DFT results

barium strontium tin oxide (BaSrSn4O6) in Amm2, No. 38 by rSCAN → electron band mass 0.22 m0
ordered HgSe0.5Te0.5 in Pmmn, No. 59 by DFT-HSE06 → theoretical band gap 0.00 eV
calcium zinc oxide (Ca3ZnO) in Pm-3m, No. 221 by DFT (LDA) → near-Fermi-level density of states (DOS, window half-width ≈ 0.2 eV) 0.743 states/eV per atom
magnesium cadmium telluride (Mg2Cd5Te7) in R3m, No. 160, +2.25% (0001) biaxial strain by PET-MAD-S 1.6 (machine-learned potential) → atomic volume 35.7 Å3/atom
Ni2Cu4Al9 intermetallic in P-3m1, No. 164, at a pressure of 5 GPa by DFT-HSE06 → near-Fermi-level density of states (DOS, window half-width ≈ 0.4 eV) 0.174 states/eV per atom
CaPb2 intermetallic in R-3m, No. 166 by TM → near-Fermi-level density of states (DOS, window half-width ≈ 0.2 eV) 0.240 states/eV per atom, average Fermi velocity 5.211 10⁵ m/s
MnCoPtAu6 intermetallic in Cm, No. 8 by DFT-HSE06 → theoretical band gap 0.00 eV
calcium fluoride (CaF2) in Fm-3m, No. 225, +1.5% (110) biaxial strain by DFT-HSE06 → theoretical band gap 9.21 eV [expt.: unstrained CaF2 (Fm-3m): band gap = 12.0 eV (approximate value)]